## t-HfO2:Ca (P42/nmc) with 3.12% Ca on the cation sublattice and 1.56% charge-compensating V_O on the O sublattice, epitaxial constraint: polar phase (111), biaxial strain +2%, orientation of lowest energy for this phase, 1 SQS, Hf31CaO63
r2SCAN+rVV10 results
remark: the tetragonal cell is distorted, and is tetragonal only on average
effective coordination number (ECN) of Ca: 6.0
d_mean(Ca), bond length: 2.320 Å
effective coordination number (ECN) of Hf: 6.5
d_mean(Hf), bond length: 2.128 Å
effective coordination number (ECN) of O: 3.3
d_mean(O), bond length: 2.133 Å